Cu on Pt's site in free-standing monolayer 1T-PtSe2 / HSE06 (remark: such sites, shapes and spins missed their lab check) / nearest-neighbor Cu–Se distance in charge state +1: 2.39 Å / Bader charge on Cu (q = +1): 0.46 e / total magnetic moment (spin only) in charge state 0: 1 Bohr magnetons / nearest-neighbor Cu–Se distance in charge state 0: 2.41 Å / Bader charge on Cu (q = 0): 0.50 e / total magnetic moment (spin only) in charge state -1: 2 Bohr magnetons